- tetragonal Ti6Ru2CoNiCu2 (I4mm): PET-OMat-S (machine-learned potential) (remark: doubtful: the cell and its end members may not have kept one structure) energy of mixing from Ti3RuCoCu and Ti3RuNiCu in the P4mm structure 2.175 meV/atom